We ran DFT-PBEsol on BTaO4 (I41/amd) and found that its hole effective mass (harmonic mean over directions) is 1.813 m₀.

When monoclinic WMoO6 (Pm, No. 6) is calculated with rev-vdW-DF2 (remark: doubtful), the hole effective mass (harmonic mean over directions) is 1.769 m₀.